Computed values

formula  symmetry  theory  remark  energy of mixing from InSb and AlSb in the Fm-3m structure [meV/atom]
ordered Al$_{0.75}$In$_{0.25}$Sb  Pm$\bar{3}$m  DFT-PBEsol  doubtful: the cell and its end members may not have kept one structure  25.02